Calculated properties

crystal  case  method  remark  ΔE_vac vs. the unmodified surface (referenced to the potential deep in the slab) [eV]
Ge(100)-(2×1):Cl (one Cl per dimer atom) with 12.5 O per nm² adsorbed  1.28 nm^2 surface supercell  RPBE//r2SCAN+rVV10  a rebuilt layer, which a real surface needn't reach; r2SCAN+rVV10 missed its lab check on level shifts  -0.14